Q: What does DFT-LDA give for Ga5AlN3Sb3 (space group Cm) (remark: doubtful: it includes the strain energy of another functional's geometry)?
A: The heat of formation is -0.4 eV per atom.

Q: What does vdW-DF3-opt2 give for La2Au6Al (space group P-3m1)?
A: The heat of formation is -0.7 eV per atom.